DFT results

[r2SCAN ΔSCF on r2SCAN+rVV10 geometries] hydroxyl-covered wurtzite-type ZnO(0001) bearing 5.6 bridge-bonded OH groups per square nanometer, surface O atom (bonded to H and 2 Zn; donating an H bond to O; 0.2 Å above the adsorbate-free surface's top heavy atom; one of 2 alike) beside the adsorbed product of the step O-ZnEt* + H2O → O-Zn(OH)* + C2H6 (earlier: ZnEt2 binds at O-H and loses Et as C2H6), coverage 0.92 per nm² (remark: its lab check passed, but had no case like this; the slab has an unscreened polarization field; the slab's own field lowers the top's lines by roughly 0.2 eV against the substrate's; the product may have lower forms): oxygen 1s ionisation energy referred to the adsorbate-free surface's vacuum level after calibration against a single measured line = 533.98 eV, O 1s relative binding energy (substrate line set to zero) = 0.71 eV, initial-state contribution to the O 1s core-level shift relative to the substrate peak = -0.24 eV
[PBEsol + Boltzmann transport with a constant mean free path] Ba2Cd3Bi4 in Cmce, r2SCAN structure, axes a < c < b (remark: not checked against measurements; without dispersion, so weakly bound layers or chains may lie too far apart): relative resistivity change in a transverse magnetic field (orbital effect, averaged over three axes, B times mean free path of 100 T nm) = 4.1 %, relative resistivity change in a transverse magnetic field (orbital effect, averaged over three axes, B times mean free path of 1000 T nm) = 96 %, longitudinal Lorentz-force magnetoresistance Δρ/ρ0 (three-axis mean, B × mean free path = 100 T nm) = 2.4 %, longitudinal Lorentz-force magnetoresistance Δρ/ρ0 (three-axis mean, B × mean free path = 1000 T nm) = 37 %
[rev-vdW-DF2] Ag in place of one Pd atom 2.3 Å below the Pd(111) surface: height of Ag relative to the top atomic plane of the clean surface = -2.23 Å, distance of Ag from the ideal lattice position = 0.03 Å, Ag–Pd nearest-neighbour distance = 2.77 Å, net Bader charge of Ag = 0.14 e, largest atomic displacement in the host lattice = 0.04 Å
[rev-vdW-DF2] one gallium atom incorporated on the rhodium sublattice of RhAl at 4.3 Å below the Al/Rh-terminated (110) face: height of Ga relative to the top atomic plane of the clean surface = -4.22 Å, distance of Ga from the ideal lattice position = 0.11 Å, Ga–Al nearest-neighbour distance = 2.66 Å, Ga–Rh nearest-neighbour distance = 2.83 Å, net Bader charge of Ga = -0.49 e, largest atomic displacement in the host lattice = 0.14 Å
[HSE06-D3//r2SCAN+rVV10] CoCp(CO)2 adsorbed on α-cristobalite SiO2(101) with 2.4 OSiMe3 and 2.4 OH per nm², coverage 0.61 per nm², intact (remark: not checked against measurements; one of several forms of this termination): E_ads (negative for stable adsorption) = -0.60 eV
[r2SCAN] C54-titanium disilicide, germanium substitutional on titanium (Ge_Ti) (remark: not checked against measurements): relaxation volume = 5.2 Å3, strain derivative of the formation energy under tensile biaxial strain in the (001) plane = -2 meV/%, dE_f/dε (uniaxial stress ∥ [100], tensile ε > 0) = 32 meV/%
[r2SCAN + Boltzmann transport] Al-terminated CsCl-type RuAl(100) roughened by a half-monolayer strip of its own atoms between two straight steps, steps about 14.9 Å apart, 89 Å² surface cell (remark: this method missed its lab check on pure metals): 1 − p, with p the Fuchs specularity parameter (0 for specular reflection) = 0.260, surface-scattering contribution to the resistivity–thickness product per surface, thick-film limit, averaged over current directions = 2.17 μΩ cm nm, (ρ − ρ_bulk)·t per surface of a thick film (current along [010], ∥ steps) = 0.59 μΩ cm nm, Δρ·d per surface (thick-film limit, current along [001], across the steps) = 3.79 μΩ cm nm
[rev-vdW-DF2] elementary step Ru(CO)* + * → Ru* + CO* on Ru(10-11) (remark: this method missed its lab check): transition-state energy relative to the adsorbed reactant = 0.18 eV
[r2SCAN+rVV10] In3 cluster on H-terminated Si(111) (one H per top Si atom), lowest form found, unreacted with the surface (remark: this method missed its lab check; rests on an intact structure that is metastable against reacting with the surface): Eb/n relative to isolated adatoms (positive = attractive) = 0.48 eV, detachment energy of one atom to an isolated adatom = 0.89 eV, average energy per atom needed to remove all atoms of the cluster from the surface to vacuum as free atoms = 1.24 eV
[ωB97M-V//r2SCAN+rVV10] SiMe3(NMe2) adsorbed on a free monolayer of MoS2, with one top S in 16 missing, coverage 0.72 per nm², intact (remark: not checked against measurements): E_ads (negative for stable adsorption) = -0.73 eV
[RPBE on r2SCAN+rVV10 geometries] a shorted capacitor of wurtzite Al0.67Sc0.33N (0001) on Pt(111) and under Al(111), 8 cation planes thick, ordered alloy with zigzag chains of the rarer cation, fcc Pt and fcc Al strained to fit the film, abrupt single-domain model (remark: not checked against measurements; an electrode reconstructed): polarisation-induced change in mean electron barrier Δφn (both interfaces, up state minus down state) = -0.29 eV, energy difference between the two polarisation directions (upward minus downward) = 2.24 J m-2
[PBE0-D3(BJ)//ωB97X-D3(BJ)] the gas-phase dissociative electron attachment e⁻ + SnF2Cl → SnF2⁻ + Cl (remark: not checked against measurements): thermochemical threshold Eth(0 K) = 0.53 eV
[PBEsol on rescaled r2SCAN geometries] titanium monocarbide in Fm-3m, cubic, brittle cleavage parallel to the (311) crystallographic plane, cut between atomic planes 0.65 Å apart, with C outermost on one side and Ti on the other (remark: not checked against measurements; may be of another magnetic state): rigid W_sep (both faces together, unrelaxed) = 8.98 J m-2, maximum traction under rigid separation (estimated at the r2SCAN peak-traction opening) = 52.6 GPa
[r2SCAN] wurtzite GaN in P63mc, O on N's site next to interstitial H, charge 0, Cs symmetry, local vibrational mode: the highest of 4: harmonic frequency = 1801 cm-1, ω_harm (defect H → D) = 1288 cm-1
[r2SCAN] aluminum nitride in P6_3mc, hexagonal, substitutional Ga on the Al site at a pure-edge threading dislocation (b = a), Burgers vector 1/3⟨11-20⟩, line along [0001], glide plane (1-100), core structure: 4 ring, one defect per 10.0 Å of line (remark: this method missed its lab check in Si; the clean core has a lower form, which was corrected for; the core shifts or is rebuilt, so it depends on the defects' spacing): segregation energy to the dislocation for charge state 0, sign chosen so that positive means attraction = 0.41 eV
[HSE06 on r2SCAN+rVV10 geometries] wurtzite GaN with Sc on 50% of the cation sites, (0001) film at +2% biaxial strain, one quasi-random Ga24Sc24N48 cell, uniform polarization reversal through the layered hexagonal structure (remark: not checked against measurements): barrier height for polarization switching = 98.0 meV per formula unit